Calculated properties

At the DFT-HSE06 level, Co interstitial inside the layer of free-standing monolayer 1T-HfS2 (remark: a further charge may be stable) shows an only stable charge of 0.00 e.